First-principles data

formula & case & theory & remark & result \\
\hline
O-deficient site (V_O) with added H close to the a-HfO₂/a-SiO₂ interface & d_int = 2.7 Å (in a-HfO₂, from interface #1) & r²SCAN & one site in one model; the glass itself may hold the carrier; includes a wider rearrangement of the stack; the same calculation in HSE06 missed its lab check & ε(+1/-1) − E_VBM, a-HfO₂ 3.91 eV \\
an O vacancy near the interface of amorphous HfO2 on amorphous Al2O3 & 0.9 Å into the amorphous Al2O3 from interface 1, at a site bonded to 2 Al + 1 Hf & HISS & one site in one model; a lower structure may be missing; the same calculation in HSE06 missed its lab check & ε(+2/0) − E_VBM, a-HfO₂ 4.32 eV \\